DFT (PBE) gives Se substituting for I in Ba2OI2 in Ibam (25% Se) a computed widest gap near the Fermi level of 2.499 eV and a computed gap between filled and empty levels of 0.138 eV.

LDA (VWN) gives the (001) facet of fcc Au (4.1 Å thick film) (remark: doubtful: it includes the strain energy of another functional's geometry) a surface energy of 1.44 J/m². As measured, Au (Fm-3m) has a mean surface energy of 1.35 J/m² (solid-vapor).

DFT (PBE) predicts that the (11-20) facet of rhombohedral ordered PbS0.8Se0.2 in R-3m, rhombohedral (4.3 Å thick film) has a mean distance to the nearest neighbour of 2.740 Å, a distance between the film's outermost nuclei of 2.041 Å and a shortest distance between two atoms of 2.724 Å.

DFT (PBE) gives Bi substituting for Sn (next to 4 Sn) in SiSn in R3m (1 in 16) a density of states within about 0.4 eV of the Fermi level of 0.183 states/eV per atom.

DFT (r2SCAN) predicts that the (001) surface of alpha-TeO2 in P41212 (9.3 Å film) has an electron affinity of 2.77 eV.

PBEsol0 predicts that monoclinic ordered Ge0.25Si0.75O2 in P2/m, monoclinic has a computed widest gap near the Fermi level of 6.247 eV and a computed gap between filled and empty levels of 6.247 eV.

Buckingham (force field) gives the (001) facet of columbite TiO2 (4.9 Å thick film) a surface energy of 1.77 J/m². In experiments on TiO2 (rutile, P42/mnm), the mean surface energy is 2.2 J/m² (calorimetry).

HSE06@PBE predicts that the (110) facet of cubic CdF2 (11.2 Å thick film) has a computed band gap of 5.17 eV. As measured, bulk CdF2 (cubic fluorite, Fm-3m) has a band gap of 8.0 eV.

DFT (PBE) predicts that the (101) facet of tetragonal BaNi2P2 in I4/mmm, tetragonal (11.3 Å thick film) has a surface energy of 0.73 J/m².

DFT (PBEsol) gives a neutral vacant strontium site (Va(Sr)) in Ruddlesden-Popper Sr2MnO4 (28-site supercell, all Δμ = 0 relative to the elemental phases) (remark: doubtful) a formation energy of 7.79 eV.

MACE-MPA-0 (machine-learned potential) predicts that Sc3In2Ga3 in P-6m2 has an elastic constant C44 of 38.58 GPa.

BLYP gives the (11-20) facet of rhombohedral ordered Ga0.5Al0.5As in R3m, rhombohedral (10.0 Å thick film) an ionization energy of 4.81 eV.